| crystal | space group | case | theory | remark | result |
|---|---|---|---|---|---|
| BeMg3Te2S2 | Cm | - | PBEsol | - | mean clamped-ion dielectric constant 5.515; n<sub>∞</sub> (orientational average) 2.349 |
| Mg<sub>6</sub>GeO<sub>8</sub> | No. 225 | under 3 GPa | PBEsol | without LO-TO splitting | highest optical phonon frequency at Γ 609 1/cm |